{"formula": "rutile-type IrO2", "xc": "r2SCAN meta-GGA", "remark": "not checked against measurements", "Ir s contribution to the projected density of states at the Fermi level [%]": 1, "Ir p-orbital share of the PDOS at E_F [%]": 1, "Ir-d fraction of the projected DOS at the Fermi energy [%]": 56, "O p-orbital share of the PDOS at E_F [%]": 42}
{"formula": "theta-CuAl2", "sg": "I4/mcm", "xc": "r2SCAN meta-GGA", "remark": "not checked against measurements", "Cu s contribution to the projected density of states at the Fermi level [%]": 4, "Cu p-orbital share of the PDOS at E_F [%]": 4, "Cu-d fraction of the projected DOS at the Fermi energy [%]": 11, "Al s contribution to the projected density of states at the Fermi level [%]": 23, "Al p-orbital share of the PDOS at E_F [%]": 56, "Al-d fraction of the projected DOS at the Fermi energy [%]": 2}
{"formula": "cubic LiNi2Si", "sg": "Fm-3m", "xc": "r2SCAN meta-GGA", "remark": "not checked against measurements", "Si p-orbital share of the PDOS at E_F [%]": 20}
{"formula": "tetragonal Hf2Si", "sg": "I4/mcm", "xc": "r2SCAN meta-GGA", "remark": "not checked against measurements", "Hf s contribution to the projected density of states at the Fermi level [%]": 3, "Hf p-orbital share of the PDOS at E_F [%]": 4, "Hf-d fraction of the projected DOS at the Fermi energy [%]": 83, "Si s contribution to the projected density of states at the Fermi level [%]": 1, "Si p-orbital share of the PDOS at E_F [%]": 7, "Si-d fraction of the projected DOS at the Fermi energy [%]": 1}